First-principles data

a free-standing (110) film of 8 cation layers cut from monoclinic (P21/c) ZrO2, with 1 × (O replaced by NH) on each face per 39 Å² cell by r²SCAN+rVV10 (remark: not checked against measurements) => (d_1,2 − d_bulk)/d_bulk for cation planes numbered from the surface (mean over both sides of the slab) -14.9 %, (d_2,3 − d_bulk)/d_bulk for cation planes numbered from the surface (mean over both sides of the slab) 6.7 %, (d_3,4 − d_bulk)/d_bulk for cation planes numbered from the surface (mean over both sides of the slab) -4.8 %, (d_4,5 − d_bulk)/d_bulk for cation planes numbered from the surface (mean over both sides of the slab) 2.9 %
free-standing HfO2 slab (parent phase: polar orthorhombic Pca21, orientation: (001), cation layers: 2), polar axis c, each side gains 2 H2O for every 26 Å² cell, face names follow the film's polarization when cut by r²SCAN+rVV10 (remark: not checked against measurements; the film left that phase as it relaxed, and what it became depends on the search) => percentage change from bulk in the separation of cation layers 1 and 2 (labelled from the positively polarised face) 7.9 %